Computed values

Task: estimate the hybrid DFT (HSE06) result for ordered Li0.5Na0.5AlSe2 [#38].
Answer: energy relative to the I-42m ordering 7.056 meV atom⁻¹

Task: estimate the PET-OMat-S (machine-learned potential) result for SnZnCu2S4 [#5].
Answer: energy relative to the I-42m ordering -1.266 meV atom⁻¹

Task: estimate the vdW-DF3-opt1 result for MgLi2SiS4 [Ama2] (remark: doubtful: it includes the strain energy of another functional's geometry).
Answer: energy relative to the I-42m ordering 187.6 meV atom⁻¹

Task: estimate the SG4 result for Ga2MgSiAs4 [#5].
Answer: energy relative to the I-42m ordering 22.78 meV atom⁻¹

Q: What does hybrid DFT (HSE06) give for BiAg3Se4 [#38] (remark: doubtful: it includes the strain energy of another functional's geometry)?
A: The energy relative to the I-42m ordering is 31.32 meV atom⁻¹.

Q: What does hybrid DFT (HSE06) give for SnZnAg2S4 [#39] (remark: doubtful: it includes the strain energy of another functional's geometry)?
A: The energy relative to the I-42m ordering is -3.617 meV atom⁻¹.

Task: estimate the hybrid DFT (HSE06) result for ordered Mg0.25Cd0.75Te [#7].
Answer: energy relative to the I-42m ordering -0.061 meV atom⁻¹

Q: What does DFT (PBEsol) give for Cu2ZnGeSe4 [C2]?
A: The energy relative to the I-42m ordering is -5.180 meV atom⁻¹.

Q: What does DFT (PBEsol) give for AgNaIn2Te4 [Pmm2]?
A: The energy relative to the I-42m ordering is -2.978 meV atom⁻¹.

Q: What does hybrid DFT (HSE06) give for Cu3SbTe4 [#42] (ordered I-4 structure) (remark: doubtful: it includes the strain energy of another functional's geometry)?
A: The energy relative to the I-42m ordering is -0.057 meV atom⁻¹.

Q: What does r2SCAN+SOC give for CdCu2SiS4 [#40] (remark: doubtful: it includes the strain energy of another functional's geometry)?
A: The energy relative to the I-42m ordering is 160.1 meV atom⁻¹.

Q: What does hybrid DFT (HSE06) give for Pt4Ti2HfSb4 [#39]?
A: The energy relative to the I-42m ordering is -4.316 meV atom⁻¹.

Q: What does hybrid DFT (HSE06) give for PbCdTl2S4 [#125] (remark: doubtful: it includes the strain energy of another functional's geometry)?
A: The energy relative to the I-42m ordering is 4.013 meV atom⁻¹.

Q: What does DFT (LDA) give for ordered CuGa0.5Al0.5Se2 [#39] (remark: doubtful: it includes the strain energy of another functional's geometry)?
A: The energy relative to the I-42m ordering is 25.49 meV atom⁻¹.

Q: What does M06-SX give for ordered HgSe0.5Te0.5 [#115] (remark: doubtful: it includes the strain energy of another functional's geometry)?
A: The energy relative to the I-42m ordering is 5.216 meV atom⁻¹.

Task: estimate the HISS result for Cu4Lu3YC4 [#25] (remark: doubtful: it includes the strain energy of another functional's geometry).
Answer: energy relative to the I-42m ordering -0.168 meV atom⁻¹

Q: What does WC give for ordered Hg0.75Zn0.25Te [#7]?
A: The energy relative to the I-42m ordering is 5.244 meV atom⁻¹.

Q: What does BEEF-vdW give for Cu3SnO4 [#38] (remark: doubtful: it includes the strain energy of another functional's geometry)?
A: The energy relative to the I-42m ordering is 23.43 meV atom⁻¹.

Q: What does MACE-MPA-0 (machine-learned potential) give for Fe3MnN4 [#38]?
A: The energy relative to the I-42m ordering is -13.57 meV atom⁻¹.

Task: estimate the DFT (LDA) result for MoLi2NaO4 [#113] (remark: doubtful: it includes the strain energy of another functional's geometry).
Answer: energy relative to the I-42m ordering 339.2 meV atom⁻¹

Task: estimate the PET-OMat-S+D3(BJ) (machine-learned potential) result for ordered AlAs0.25Sb0.75 [#25].
Answer: energy relative to the I-42m ordering 3.494 meV atom⁻¹

Q: What does hybrid DFT (HSE06) give for Pb2ZnBeAs4 [#40] (remark: doubtful: it includes the strain energy of another functional's geometry)?
A: The energy relative to the I-42m ordering is 17.55 meV atom⁻¹.

Task: estimate the ωB97X result for GaCuMg2Se4 [#5] (remark: doubtful: it includes the strain energy of another functional's geometry).
Answer: energy relative to the I-42m ordering -2.020 meV atom⁻¹

Task: estimate the DFT (r2SCAN) result for Ag2CuLiCl4 [#38] (remark: doubtful: this method may have relaxed the cell to another structure than the given one).
Answer: energy relative to the I-42m ordering -1.039 meV atom⁻¹